First-principles data

At the r²SCAN level, O_i near the SiO2/Si0.5Ge0.5(001) interface, Si0.5Ge0.5 strained to Si (0.9 Å into the Si0.5Ge0.5 from interface 2, bonded to 2 Si at charge 0, bonded to 2 Si at charge -2) (remark: one site in one model; shallow levels aren't counted; the defect moves or rebonds away from this site) shows an equilibrium defect charge state across the full band gap of Si0.5Ge0.5 of 0.00 e.